Calculated properties

compound; space group; theory; incompressibility [GPa]
RhPt3; I4/mmm; DFT (r2SCAN); 253
V4Mo3Al; R3m, No. 160; DFT (r2SCAN); 195
BaSr2MgO4; Cmmm; DFT (r2SCAN); 95
cubic antiperovskite Sr3AsN; -; DFT (r2SCAN); 52
NaFeTi3O8; Cm; r2SCAN+U; 186
Na2LiMg(CO3)(PO4); P21/m; r2SCAN+U; 67
α-cupric iodate; -; r2SCAN+U; 37
Sc4TiN5; I4/mmm, No. 139; DFT (r2SCAN); 226